Simulation summary

formula & space group & theory & crystal density [g cm⁻³] & energy relative to the most stable decomposition products [meV per atom] \\
\hline
LiCrTiO4 & P4122 & r²SCAN+U & 3.94 & -10 \\